Calculated properties

Crystal, Space group, Case, Theory, Remark, Result
"a-SiCN:H (21 at.% H, Si46N32C26H28)", -, "one He atom, site of lowest insertion energy in one supercell, nearest atom of the unperturbed glass 2.59 Å from its center, tightest contact He–H 2.59 Å, thermal motion neglected", r²SCAN+rVV10, the glass is a bond-switching model, Bader charge of He -0.01 e; largest displacement of an atom of the glass 0.01 Å; strain energy of the glass 0.00 eV
gas-phase ion-pair formation e⁻ + Zr(tBu)Cl3 → ZrCl3⁻ + tBu⁺ + e⁻, -, -, r²SCAN-D4//ωB97X-D3(BJ), not checked against measurements; a ground state's spin is unsure, thermochemical threshold energy at 0 K 7.92 eV
non-crystalline Al2O3 with 7.2 surface OH groups per square nanometer, -, "reaction Mo(CO)6 → Mo(CO)5* + CO at a full inhibitor layer of (dimethylamino)dimethyl(octyl)silane (bound by SiMe2(nOct)(NMe2) + H* → SiC10H23* + C2H7N; 2.7 per nm²), A = 1.11 nm² per cell", ωB97M-V//r²SCAN+rVV10, "not checked against measurements; from a constrained structure, not a true saddle; one patch of a glass that a learned potential made; the slab has a lower form", transition-state energy (relative to the separated reactants) 5.66 eV; activation barrier (from the adsorbed state) 6.44 eV
gas-phase reaction ZnH2 + NH3 → ZnH(NH2) + H2, -, -, ωB97M(2)//PBE0-D3(BJ), not checked against measurements, reaction enthalpy at 298 K -13.1 kJ/mol
rutile VO2, P4_2/mnm, -, r²SCAN+rVV10//rev-vdW-DF2, not checked against measurements; has imaginary modes; open d shells are described poorly without a U, harmonic free energy of formation at 200 °C (from solid V and O2 gas at 1 bar) -2.402 eV/atom; harmonic free energy of formation at 300 °C (from solid V and O2 gas at 1 bar) -2.345 eV/atom; harmonic free energy of formation at 400 °C (from solid V and O2 gas at 1 bar) -2.288 eV/atom
"WCl6 adsorbed on Si0.5Ge0.5(100)-(2×1), with one H on each dimer atom", -, "coverage 0.82 per nm², intact", RPBE-D3//r²SCAN+rVV10, "not checked against measurements; the gap nearly closes, so it's sensitive to the cell and method; one random arrangement of the alloy", adsorption energy (negative if bound) -0.71 eV
TaN, P-6m2, "interstitial O, most stable site, O next to 3 Ta and 6 N, O taken from H2O with release of H2", RPBE on rescaled r²SCAN geometries, not checked against measurements, solution energy (without zero-point energy) 2.95 eV; solution energy (with zero-point energy from r2SCAN) 2.80 eV
surface reaction CH3N(C)CH2C_ads → CH3NC_ads + CH2C_ads at the Al/Co-terminated (110) surface of CoAl, -, -, r²SCAN+rVV10//rev-vdW-DF2, not checked against measurements; the energy of spin polarization is rev-vdW-DF2's; the slab's lower magnetic state isn't used, reaction energy (each species adsorbed separately) -0.31 eV
"ZnO (hexagonal, P63mc) with 2.78% Br occupancy on the O site (1.2×10²¹ cm⁻³)", -, "periodically repeated neutral dopants, lattice constants fixed at the undoped r2SCAN values, no SOC", LAK on r²SCAN geometries, the same calculation in HSE06 missed its lab check, calculated change in the band gap (undoped host with as many electrons in jellium) -0.009 eV; rise of the absorption edge (undoped host with as many electrons in jellium) 1.313 eV; optical effective mass (undoped host with as many electrons in jellium) 0.469 m_e; unscreened plasma energy (undoped host with as many electrons in jellium) 1.86 eV
gas-phase ion-pair formation e⁻ + RhCp(CNMe) → RhCp⁺ + CNMe⁻ (as loosely held pieces) + e⁻, -, CNMe: methyl isocyanide, ωB97M-V//ωB97X-D3(BJ), not checked against measurements; a ground state's spin is unsure, thermochemical threshold energy at 0 K 8.47 eV
hydroxylated m-ZrO2(-111) with 4.5 × 10¹⁴ bridging OH/cm², -, "MoO2Cl2 adsorbed on a full inhibitor layer of ethanol (bound by EtOH + OH* → C2H5O* + H2O; 4.5 per nm²), A = 1.33 nm² per cell", transition-state theory on optB88-vdW//r²SCAN+rVV10, not checked against measurements; with estimated vibrations, Arrhenius activation energy of molecular desorption (400 °C) 1.61 eV; log10 of the rate constant of molecular desorption in s⁻¹ (250 °C) 3.1; log10 of the rate constant of molecular desorption in s⁻¹ (400 °C) 6.6; log10 of the rate constant of molecular desorption in s⁻¹ (550 °C) 8.8
the gas-phase ion-pair formation e⁻ + AlI → Al⁺ + I⁻ + e⁻, -, -, B2GP-PLYP-D3(BJ)//ωB97X-D3(BJ), not checked against measurements, thermochemical threshold energy at 0 K 6.67 eV